ordered Ba0.25Sr0.5Ca0.25Te in P2/m, monoclinic, Bi substitutional on Te (next to 2 Ba, 1 Ca and 3 Sr), 1-in-16 replacement
functional: r²SCAN0
calculated E_LUMO − E_HOMO: 1.591 eV
total magnetization of the cell: 1 Bohr magnetons
largest atomic spin magnetic moment: 0.529 Bohr magnetons

2H-WTe2 in P63/mmc, Li substituting for W, 1 in 8
functional: DFT (LDA)
calculated E_LUMO − E_HOMO: 0.000 eV

AlB2P3 in P3m1, trigonal, neutral Al-on-P antisite defect (site 4 of 6), simulation box of 36 atoms
functional: DFT (PBEsol)
calculated E_LUMO − E_HOMO: 0.000 eV

barium tungsten nitride BaWN3 in P1, triclinic, O substitutional on N (site 5 of 6), 1-in-18 replacement
functional: AM05
calculated E_LUMO − E_HOMO: 0.201 eV

stibnite Sb2S3 in Pnma, V substituting for Sb (3-fold site), 12.5% V
functional: DFT (LDA)
calculated E_LUMO − E_HOMO: 0.000 eV

ordered Pb4SnS2.5Se2.5 in P-1, triclinic, Sb substitutional on Sn, 1-in-4 replacement
functional: DFT (PBEsol)
calculated E_LUMO − E_HOMO: 0.000 eV

cesium cadmium sulfide Cs2CdS2 in Ibam, orthorhombic, Cu substitutional on Cd, 1-in-6 replacement
functional: DFT (PBEsol)
calculated E_LUMO − E_HOMO: 0.157 eV

CuPtF6 in P-1, Cr substituting for Pt, 1 in 6
functional: SOGGA11-X
calculated E_LUMO − E_HOMO: 4.957 eV
total magnetization of the cell: 8 Bohr magnetons
largest atomic spin magnetic moment: 1.986 Bohr magnetons